crystal, symmetry, case, method, remark, substitution energy [eV]
La2Cu2O5, Pbam, "Na substituting for La, 1 in 8", r2SCAN, doubtful, 5.05